Simulation summary

1. elpasolite Rb2NaSmF6: DFT-r2SCAN volume 17.9 A^3/atom
2. CuCr2S4 [Fd-3m], (210) surface: DFT-r2SCAN specific surface energy 0.93 J/m²
3. RbPt5Ge2 [Immm]: DFT-r2SCAN incompressibility 123 GPa
4. Zr4CuN2 (zirconium copper nitride) [I4/mmm, no. 139]: DFT-r2SCAN D_calc 7.07 g cm⁻³, energy relative to competing phases 69 meV/atom, atomization energy per atom 6.35 eV atom⁻¹, density of states at the Fermi energy 0.59 per eV per atom
5. intermetallic Cr4Re [I4/m, no. 87]: DFT-r2SCAN largest site-resolved magnetic moment 1.99 μ_B, μ_0M 0.00 T, magnitude of the spin polarisation P at the Fermi energy 0.00 %, energy of the lowest non-ferromagnetic order relative to the ferromagnetic state -157 meV per magnetic atom
6. β-LiAl, (110) surface: DFT-r2SCAN vacuum work function 4.09 eV
7. BaSiP2 [C2/c, no. 15]: DFT-r2SCAN net magnetization 0.00 μ_B/atom
8. Ba2PtTe (barium platinum telluride) [Fm-3m, no. 225], (331) surface: DFT-r2SCAN specific surface energy 0.41 J/m²
9. TiV3Al2C2 (titanium vanadium aluminum carbide) [P3m1, no. 156]: DFT-r2SCAN volume 12.3 A^3/atom
10. Ca5Ga2As6 [Pbam]: the study of doping limits (r2SCAN, against HSE06's band edges) n-type doping limit below the conduction band minimum -0.337 eV, Fermi-level limit for hole doping, measured upward from the top of the valence band -0.65 eV
11. SrFeTeO6 [C2, no. 5], (10-1) surface, on: cation: r2SCAN+U adsorption energy of H2O at a cation site -1.15 eV, adsorption energy of NH3 at a cation site -0.99 eV, ΔΔE_ads(H2O − NH3) at a metal/metalloid ion site -0.16 eV
12. Sr20BiAu7O32 [I-42m]: r2SCANh calculated bandgap energy 1.25 eV
13. intermetallic FeCo2 [I4/mmm, no. 139], (103) surface, slab: large: DFT-r2SCAN ΔE_ads(H2O) at the r²SCAN level -0.50 eV, ΔE_ads(NH3) at the r²SCAN level -0.84 eV, adsorption energy of H2O relative to that of NH3 at the r²SCAN level 0.338 eV
14. V2Mo2C3 [C2/m]: DFT-r2SCAN lowest plasma frequency ω_p along any direction 3.39 eV, ħω_p (largest principal component) 5.28 eV, ħω_p,a 3.42 eV, ω_p (E ∥ b) 5.28 eV, plasma frequency along the c axis 3.68 eV, root-mean-square band velocity at E_F 3.79 10⁵ m/s
15. ordered Mg0.75Zn0.25Se [I-42m, no. 121]: r2SCAN+rVV10 volume 25.1 A^3/atom
16. TlPrTe2 (thallium praseodymium telluride) [R-3m, no. 166]: r2SCAN+rVV10 heat of formation -1.25 eV atom⁻¹
17. α-Ga2O3: G0W0@r2SCAN (with r2SCAN's spin-orbit coupling added) calculated direct QP gap (G₀W₀+SOC) 5.49 eV, calculated difference between the direct and fundamental band gaps (G0W0+SOC) 0.26 eV
18. ordered Ge0.5Si0.5S2 [I-4, no. 82], rhodium at the germanium position (RhGe): r2SCAN, against HSE06's band edges E_C − E_D 2.50 eV, acceptor level position above E_v 1.90 eV, ionisation energy of the defect's deepest level with respect to the closer band edge 1.67 eV
19. Na2Zn(PO4)(OH) [P21/c, no. 14], (100) surface: DFT-r2SCAN specific surface energy 0.44 J/m²
20. intermetallic Gd3Al [Pm-3m, no. 221]: DFT-r2SCAN heat of formation -0.22 eV atom⁻¹
21. Sm2(CN2)3 [C2/m, no. 12]: r2SCAN+rVV10 minimum interband spacing to the next-higher band over near-edge electron states 1.17 eV, m*_e along the lightest axis 0.31 m_e, electron effective mass in the heaviest direction 5.41 m_e, energy separation between the CBM and the opposite-spin conduction band edge 0.00 eV, energy of the next band above the CBM at the same k-point, relative to the CBM 1.62 eV, smallest separation ΔE_min to the next band for near-edge hole states 0.40 eV
22. BaMg4Ge3 [P4/mmm]: DFT-r2SCAN G-modulus 45 GPa, Young's modulus 105 GPa
23. Ag2Ga2SeS3 [C2, no. 5], silver antisite on the gallium site (AgGa): r2SCAN, against HSE06's band edges E_C − E_D 1.74 eV, ionisation energy of the defect's deepest level with respect to the closer band edge 0.74 eV
24. Bi2Sn2Te5 [P-3m1]: r2SCAN+rVV10 crystal elongation from the Wulff construction 1, Wulff shape flatness 2.49, area fraction of the dominant facet family in the Wulff shape 54 %, weighted surface energy of the Wulff shape 0.28 J/m², energy of formation for a particle 5 nanometres in size -0.190 eV atom⁻¹, equilibrium crystal shape (ECS) sphericity Ψ 0.796
25. Pb18TiSiO22 [I4]: HSE06+D3 volume 17.6 A^3/atom
26. Cs3YTe3 (cesium yttrium telluride) [C2/m, no. 12]: DFT-r2SCAN net magnetization 0.00 μ_B/atom
27. YHf3N4 [Pm-3m]: DFT-r2SCAN G-modulus 173 GPa, Young's modulus 422 GPa
28. ordered InSb0.125As0.875 [F-43m, no. 216]: r2SCAN+rVV10 G-modulus 27 GPa, Young's modulus 71 GPa
29. Zr6ON5 [C2/m, no. 12]: DFT-r2SCAN incompressibility 248 GPa
30. intermetallic MnPd [P4/mmm, no. 123]: OFR2 largest site-resolved magnetic moment 3.83 μ_B, μ_0M 0.00 T, magnitude of the spin polarisation P at the Fermi energy 0.00 %, energy of the lowest non-ferromagnetic order relative to the ferromagnetic state -243 meV per magnetic atom [measured: MnPd (CuAuI type, P4/mmm): ordered moment = 4.4 μB (for Mn, 298 K, neutron diffraction)]
31. cubic TaC, treated as non-magnetic: DFT-r2SCAN D_calc 14.43 g cm⁻³, atomization energy per atom 8.44 eV atom⁻¹, density of states at the Fermi energy 0.299 per eV per atom [measured: TaC (Fm-3m): density = 14.48 g/cm³ (theoretical density); TaC (NaCl-type, Fm-3m): cohesive energy = 8.485 eV per atom]
32. Sr2Ga7Ge (strontium gallium germanide) [P-4m2, no. 115]: r2SCAN+rVV10 incompressibility 61 GPa